Computed values

ZB GaAs, Ca-for-Ga substitution (Ca(Ga))
functional: DFT (r2SCAN)
Q_Bader(Ca), q = +1: 1.42 e
Q_Bader(Ca), q = 0: 1.39 e
Q_Bader(Ca), q = -1: 1.37 e

clean GaN(0001) 2x2, Ga adatom model, neutral Ca atom on Ga's site, 1.05 nm² cell
functional: r²SCAN+rVV10
remark: includes a rearrangement of the surface; the dopant has lost some of that site's bonds; the polar slab has an unscreened field
Bader charge of the Ca atom (in an adatom's place): 1.26 e

beta-Si3N4, Ca-for-Si substitution (Ca(Si))
functional: DFT (r2SCAN)
remark: this charge state isn't settled
Q_Bader(Ca), q = +1: 1.52 e

(111) surface of CaF2, top Ca atom (originally bonded to 7 F) carrying 1 CH3 (the surface has 1 F fewer), 1.52 nm² cell
functional: r²SCAN+rVV10
Bader net atomic charge (NAC) of Ca: 1.68 e
total ligand charge by Bader partitioning: -0.78 e
outward displacement Δz of the calcium atom: 0.00 Å
bond length from the Ca atom to its nearest bonded surface atom: 2.34 Å
residual coordination number of the Ca atom to the surface: 6

tetragonal GeSi3 in P-4m2, Ca-for-Si substitution (Ca(Si)), an ordered alloy, on the 2g site with 2 Si + 2 Ge neighbours at a mean 2.38 Å
functional: DFT (r2SCAN)
remark: may be far off, from a poor partition
Q_Bader(Ca), q = -1: 1.37 e
Q_Bader(Ca), q = -2: 1.35 e

wurtzite GaN in P63mc, Ca on Ga's site
functional: DFT (r2SCAN)
Q_Bader(Ca), q = -1: 1.42 e